DFT results

- Mo(110) with a (2×1) overlayer of 0.5 ML O in threefold hollow sites, reaction C4H9S* → C4H9* + S* at a full inhibitor layer of butanethiol (bound by BuSH → C4H9S* + ½ H2; 5.0 per nm²), lateral cell area: 1.82 nm²: r²SCAN+rVV10 (remark: this method missed its lab check on layers' densities and losses; the products may lie far above their lowest places) ΔE_rxn (adsorbed products) 0.31 eV
- bare Ru(0001), reaction [C8H17O3P]H* + RuO4 → [C8H17O3P]ORuO2(OH)* at a full inhibitor layer of octylphosphonic acid (bound by OctPO3H2 → PC8H18O3* + ½ H2; 5.7 per nm²), 1.57 nm² cell, gas at 10 Pa: transition-state theory on r²SCAN+rVV10 (remark: not checked against measurements; with estimated vibrations) log10 of the site-normalised net rate (s⁻¹) at 150 °C, parallel reactions not considered -6.1, log10 of the site-normalised net rate (s⁻¹) at 250 °C, parallel reactions not considered -5.1, log10 of the site-normalised net rate (s⁻¹) at 350 °C, parallel reactions not considered -4.3
- clean copper (111) surface, reaction C8H17S* + H2 → OctSH + H* at a full inhibitor layer of 1-octanethiol (bound by OctSH → C8H17S* + ½ H2; 6.1 per nm²), 1.48 nm² surface unit cell, gas-phase pressure of 10 Pa: transition-state theory on rev-vdW-DF2//r²SCAN+rVV10 (remark: r2SCAN+rVV10 missed its lab check on layers' densities and losses; a higher saddle may lie on the way) log10 of the site-normalised net rate (s⁻¹) at 150 °C, parallel reactions not considered -14.8, log10 of the site-normalised net rate (s⁻¹) at 250 °C, parallel reactions not considered -10.1, log10 of the site-normalised net rate (s⁻¹) at 350 °C, parallel reactions not considered -7.0, log10 of the site-normalised net rate (s⁻¹) at 450 °C, parallel reactions not considered -5.2
- methylated amorphous SiO2 (a model of SiOCH), with 2.8 Si-CH3 and 1.4 OH per nm², carrying the product of O-H* + Ru(EtCp)(NC4H4) → O-Ru(EtCp)* + pyrrole, reaction Ru(EtCp)* + H2 → RuH(EtCp)* + H* (with that H on an atom that held the fragment), 1.45 nm² cell, gas at 10 Pa: transition-state theory on ωB97M-V//r²SCAN+rVV10 (remark: not checked against measurements; one patch of a glass that a learned potential made; the reference surface relaxed to a lower form; the slab may have a lower form) Arrhenius parameter E_a for the rate constant from the adsorbed state at 250 °C 1.06 eV, log k (base 10, k in s⁻¹) for the surface reaction from the adsorbed state at 250 °C 2.8, log10 of the rate constant of the reverse reaction in s⁻¹ at 250 °C 12.0, log10 of the forward turnover frequency in s⁻¹ at 250 °C, neglecting the reverse reaction -2.5
- TiN (100), bare, reaction Ru(tmm)(CO)3 → Ru(tmm)(CO)2* + CO* (Ru(tmm)(CO)3 = tricarbonyl(trimethylenemethane)ruthenium) at a full inhibitor layer of diethyl sulfide (bound by Et2S → C2H5S* + C2H5*; 2.2 per nm²), lateral cell area: 1.78 nm²: r²SCAN+rVV10 (remark: an unconfirmed saddle; other bonds change too) net Bader charge of the reacting Ti atom at the TS 1.89 e, net Bader charge of the reacting Ru atom at the TS 0.88 e, net Bader charge of the reacting C atom at the TS 0.92 e
- OH-terminated amorphous HfO₂ (6.7 OH nm⁻²), Hf(NO3)4 adsorbed on a full inhibitor layer of acetic acid (bound by AcOH + OH* → C2H3O2* + H2O; 6.7 per nm²), less one molecule per cell,, 1.19 nm² surface unit cell, gas-phase pressure of 10 Pa: transition-state theory on ωB97M-V//r²SCAN+rVV10 (remark: not checked against measurements; one patch of a glass that a learned potential made; with estimated vibrations) log10 θ_mol,eq (fractional, non-reactive) at 250 °C -1.1
- non-crystalline Al₂O₃ with an areal fluorine density of 7.2 atoms nm⁻², tetrakis(dimethylamido)hafnium adsorbed on a full inhibitor layer of (dimethylamino)trimethylsilane (bound by SiMe3(NMe2) → SiMe3(NMe2)*; 0.9 per nm²), lateral cell area: 1.11 nm²: rev-vdW-DF2//r²SCAN+rVV10 (remark: not checked against measurements; crowded by its periodic images; includes a rearrangement of the surface; one patch of a glass that a learned potential made; the slab has a lower form) molecular E_ads, negative for exothermic adsorption -0.84 eV
- bare cubic TaN(100), distorted, reaction Si(nPr)(OMe)3 → C6H15O3Si* + H* (by C-H scission, with the H going to the surface's N; Si(nPr)(OMe)3 = trimethoxy(propyl)silane), lateral cell area: 1.54 nm²: r²SCAN+rVV10 (remark: not checked against measurements; a structure isn't fully relaxed; the ideal slab's distortion is peculiar to this cell) final-state energy with products adsorbed, relative to reactants at infinite separation -2.79 eV
- AlN(0001), with NH2 on three in four of the top Al atoms and NH3 on the rest, carrying the product of N-H* + Ru(cymene)(chd) → N-Ru(cymene)(chd·H)*, reaction Ru(cymene)(chd·H)* + H2 → Ru(chd·H)(H2)* + cymene (with the co-reactant's H-H bond parted), 1.00 nm² cell: optB88-vdW//r²SCAN+rVV10 (remark: not checked against measurements; the polar slab has an unscreened field; the precursor's own reaction is doubtful; the reference surface relaxed to a lower form) final-state energy with products adsorbed, relative to reactants at infinite separation -1.03 eV, reaction energy including product desorption, relative to the separated reactants -0.12 eV, product desorption energy 0.92 eV
- Si(100)-(2×1), with one H on each dimer atom, carrying the product of Si-H* + MoO2Cl2 → Si-MoO2Cl* + HCl (with one of its O inserted into a bond of the surface), reaction MoOCl(μ-O)* + H2 → MoHCl(OH)(μ-O)*, 1.18 nm² surface unit cell, gas-phase pressure of 10 Pa: transition-state theory on rev-vdW-DF2//r²SCAN+rVV10 (remark: not checked against measurements; a barrierless path may exist; a spin crossing wasn't calculated; its electronic state is in doubt; the path was followed in a higher electronic state; the precursor's own reaction is doubtful) Arrhenius parameter E_a for the rate constant from the adsorbed state at 250 °C 1.14 eV, log k (base 10, k in s⁻¹) for the surface reaction from the adsorbed state at 250 °C 2.2
- bare W(110), reaction HfCp(OMe)3 → Hf(C5H5)(OMe)2* + OMe* (HfCp(OMe)3 = (cyclopentadienyl)trimethoxohafnium) at a full inhibitor layer of aniline (bound by aniline → C6H6N* + ½ H2; 2.7 per nm²), 1.48 nm² cell: rev-vdW-DF2//r²SCAN+rVV10 (remark: not checked against measurements; from a constrained structure, not a true saddle) apparent activation energy relative to the separated reactants 2.32 eV, activation barrier relative to the adsorbed state 3.08 eV, E_TS(inhibited) − E_TS(uninhibited), each at its best site 5.09 eV
- amorphous MoO₃ with 4.1 OH/nm² (model of the native oxide on Mo), reaction O-H* + MoO2Cl2 → O-MoO2Cl* + HCl at a full inhibitor layer of bis(dimethylamino)dimethylsilane (bound by SiMe2(NMe2)2 + H* → SiC4H12N* + C2H7N; 2.0 per nm²), less one molecule per cell,, lateral cell area: 1.46 nm²: HSE06-D3(BJ)//r²SCAN+rVV10 (remark: not checked against measurements; one patch of a glass that a learned potential made) apparent activation energy relative to the separated reactants -0.21 eV, activation barrier relative to the adsorbed state 0.62 eV, E_TS(inhibited) − E_TS(uninhibited), each at its best site -0.47 eV, final-state energy with products adsorbed, relative to reactants at infinite separation -0.73 eV, reaction energy including product desorption, relative to the separated reactants -0.44 eV
- bare Pt(111), MoCl5 adsorbed on a full inhibitor layer of pyridine (bound by pyridine → C5H4N* + ½ H2; 4.2 per nm²), less one molecule per cell,, 1.67 nm² cell: rev-vdW-DF2//r²SCAN+rVV10 (remark: not checked against measurements; the inhibitors move aside, over an unknown barrier) molecular E_ads, negative for exothermic adsorption -1.60 eV
- Si₀.₅Ge₀.₅(100)(2×1) at 1 ML H coverage (one H on each dimer atom), reaction Ge-H* + RuO4 → Ge-(RuO4·H)*, lateral cell area: 1.22 nm²: r²SCAN+rVV10 (remark: one random arrangement of the alloy) H–O separation at the saddle point for the bond that forms 1.74 Å, O–Ge separation at the saddle point for the bond that forms 2.54 Å, d_TS(Ge–H) of the bond cleaved in the reaction 1.59 Å, TS imaginary frequency (lower bound) 128 cm-1
- wurtzite CoO(0001) with 5.7 bridging OH per nm² (a model of cobalt's native oxide), reaction [C4H9O3P]H* + Ru(EtCp)2 → [C4H9O3P]Ru(EtCp)* + EtCpH (Ru(EtCp)2 = bis(ethylcyclopentadienyl)ruthenium) at a full inhibitor layer of butylphosphonic acid (bound by BuPO3H2 → PC4H10O3* + H*; 2.8 per nm²), 1.40 nm² cell, gas at 10 Pa: transition-state theory on r²SCAN+rVV10 (remark: not checked against measurements; the separated products may be too high; with estimated vibrations) Arrhenius desorption energy E_des of the gaseous product, T = 250 °C 1.64 eV, log10 of the pre-exponential of the product desorption step in s⁻¹ at 250 °C 19.0, base-10 logarithm of the product desorption rate constant in s⁻¹ at 250 °C 3.2